crystal; symmetry; functional; remark; ΔEf [eV per atom]; experimental value
Al2PSb; Pmc21; PET-MAD-S 1.6 (machine-learned potential); -; -0.43; -
Mg5PbS6; P3m1; PET-OMat-S (machine-learned potential); -; -1.22; -
HgPb2S2Te; I-4m2; LDA; doubtful: it includes the strain energy of another functional's geometry; -0.18; -
Al5In2P6As; R3m; r2SCAN; -; -0.60; -
Sr2BiI; P4/mmm; LDA; doubtful: it includes the strain energy of another functional's geometry; -1.39; -
Ni3Pt2Fe2; Cmmm; r2SCAN; -; -0.07; -
PtAgMo; Cmmm; PET-OMat-S (machine-learned potential); -; 0.09; -
Sn2Ge9Si5; R3m; PBEsol; -; 0.06; -
W3CAs; Cmcm; PBEsol; -; 0.13; -
In2Au5; Cccm; r²SCAN-L; doubtful: it includes the strain energy of another functional's geometry; -0.12; -
Pb2TiMnLa; I-4m2; PBEsol; "not the ground state; doubtful"; -0.08; -
sodium hydroselenide (NaHSe); P4/nmm; LDA; -; -0.59; NaHSe (phase not stated): formation enthalpy -27.8 kcal/mol (298 K)